| formula | space group | functional | volumetric mass density [g/cm^3] | average distance from each atom to its closest neighbor [Å] | a [Å] | unit-cell edge length c [Å] | mean distance d_avg of the 4 nearest atoms from the Sn site [Å] |
|---|---|---|---|---|---|---|---|
| MgCdSn4O6 | P3m1 | DFT-PBEsol | 5.831 | 2.178 | 3.391 | 20.23 | 2.329 |